Calculated properties

Calculations on C2A (#46) with HSE06 with spin-orbit coupling where it matters, at 300 K yield a density of states effective mass for electrons mde with the HSE06 hybrid functional of 0.48 m0.

With HSE06 with spin-orbit coupling where it matters, at 300 K, we obtain for PrBi7Zr6O24 (P1) (remark: without spin-orbit coupling) a density of states effective mass for electrons mde with the HSE06 hybrid functional of 0.74 m0.

Calculations on CaGe4O9 (#5) with HSE06 with spin-orbit coupling where it matters, at 300 K yield a density of states effective mass for electrons mde with the HSE06 hybrid functional of 0.37 m0.

With HSE06 with spin-orbit coupling where it matters, at 300 K, we obtain for γ-bismuth pyrostannate a density of states effective mass for electrons mde with the HSE06 hybrid functional of 0.46 m0.

Calculations on pre-perovskite PbTiO3 (I4/m) with HSE06 with spin-orbit coupling where it matters, at 300 K yield a density of states effective mass for electrons mde with the HSE06 hybrid functional of 1.51 m0.

With HSE06 with spin-orbit coupling where it matters, at 300 K, we obtain for La2MgGeO6 (R-3) a density of states effective mass for electrons mde with the HSE06 hybrid functional of 1.59 m0.

Calculations on Bi3AlO6 (#36) with HSE06 with spin-orbit coupling where it matters, at 300 K yield a density of states effective mass for electrons mde with the HSE06 hybrid functional of 2.71 m0.

With HSE06 with spin-orbit coupling where it matters, at 300 K, we obtain for ZrSn2O6 (#136) a density of states effective mass for electrons mde with the HSE06 hybrid functional of 0.36 m0.

Calculations on CaB2C2 (I4/mcm) with HSE06 with spin-orbit coupling where it matters, at 300 K yield a density of states effective mass for electrons mde with the HSE06 hybrid functional of 1.00 m0.

Calculations on InV3O9 (P21/m) with HSE06 with spin-orbit coupling where it matters, at 300 K yield a density of states effective mass for electrons mde with the HSE06 hybrid functional of 5.05 m0.

With HSE06 with spin-orbit coupling where it matters, at 300 K, we obtain for barium disilicate (#64) a density of states effective mass for electrons mde with the HSE06 hybrid functional of 0.45 m0.

Calculations on calcite-type InBO3 (R-3c) with HSE06 with spin-orbit coupling where it matters, at 300 K yield a density of states effective mass for electrons mde with the HSE06 hybrid functional of 0.46 m0.

With HSE06 with spin-orbit coupling where it matters, at 300 K, we obtain for Zn2TaN3 (#36) a density of states effective mass for electrons mde with the HSE06 hybrid functional of 0.88 m0.

With HSE06 with spin-orbit coupling where it matters, at 300 K, we obtain for AcAlO3 (#221) a density of states effective mass for electrons mde with the HSE06 hybrid functional of 0.67 m0.

Calculations on 4H-SiC (P63mc) with HSE06 with spin-orbit coupling where it matters, at 300 K yield a density of states effective mass for electrons mde with the HSE06 hybrid functional of 0.76 m0.

Calculations on double perovskite barium indium niobate with HSE06 with spin-orbit coupling where it matters, at 300 K yield a density of states effective mass for electrons mde with the HSE06 hybrid functional of 6.22 m0.

With HSE06 with spin-orbit coupling where it matters, at 300 K, we obtain for CaGa2Sb2O7 (#155) a density of states effective mass for electrons mde with the HSE06 hybrid functional of 3.40 m0.

With HSE06 with spin-orbit coupling where it matters, at 300 K, we obtain for tetragonal lead(II) tungstate a density of states effective mass for electrons mde with the HSE06 hybrid functional of 3.96 m0.

With HSE06 with spin-orbit coupling where it matters, at 300 K, we obtain for GaTa3O9 (#51) a density of states effective mass for electrons mde with the HSE06 hybrid functional of 1.30 m0.

Calculations on Pb3Ti2O7 (#139) with HSE06 with spin-orbit coupling where it matters, at 300 K yield a density of states effective mass for electrons mde with the HSE06 hybrid functional of 2.33 m0.

With HSE06 with spin-orbit coupling where it matters, at 300 K, we obtain for ZnIn2SnO6 (#73) (carriers: electrons) a density of states effective mass for electrons mde with the HSE06 hybrid functional of 0.24 m0.

Calculations on Zr4Sb2O11 (#15) with HSE06 with spin-orbit coupling where it matters, at 300 K yield a density of states effective mass for electrons mde with the HSE06 hybrid functional of 1.02 m0.

Calculations on Ba3SrSn2O6 (P-3m1) with HSE06 with spin-orbit coupling where it matters, at 300 K yield a density of states effective mass for electrons mde with the HSE06 hybrid functional of 1.04 m0.

Calculations on silver niobium oxide (#63) with HSE06 with spin-orbit coupling where it matters, at 300 K yield a density of states effective mass for electrons mde with the HSE06 hybrid functional of 0.88 m0.

Calculations on Cu2CdSiO4 (#82) with HSE06 with spin-orbit coupling where it matters, at 300 K yield a density of states effective mass for electrons mde with the HSE06 hybrid functional of 0.44 m0.

Calculations on zinc-blende aluminium nitride (carriers: electrons) with HSE06 with spin-orbit coupling where it matters, at 300 K yield a density of states effective mass for electrons mde with the HSE06 hybrid functional of 0.77 m0.

Calculations on Ba2InGaO5 (Imma) with HSE06 with spin-orbit coupling where it matters, at 300 K yield a density of states effective mass for electrons mde with the HSE06 hybrid functional of 0.29 m0.

Calculations on Al4SiC4 (P63mc) with HSE06 with spin-orbit coupling where it matters, at 300 K yield a density of states effective mass for electrons mde with the HSE06 hybrid functional of 0.75 m0.

With HSE06 with spin-orbit coupling where it matters, at 300 K, we obtain for InTa3O9 (#11) a density of states effective mass for electrons mde with the HSE06 hybrid functional of 1.51 m0.

With HSE06 with spin-orbit coupling where it matters, at 300 K, we obtain for silver aluminium telluride (#122) (carriers: electrons) a density of states effective mass for electrons mde with the HSE06 hybrid functional of 0.14 m0.

Calculations on Ba6Ga2O8(O2) (#87) (carriers: electrons) with HSE06 with spin-orbit coupling where it matters, at 300 K yield a density of states effective mass for electrons mde with the HSE06 hybrid functional of 2.47 m0.

Calculations on ordered In0.25Ga0.75N (#215) with HSE06 with spin-orbit coupling where it matters, at 300 K yield a density of states effective mass for electrons mde with the HSE06 hybrid functional of 0.16 m0.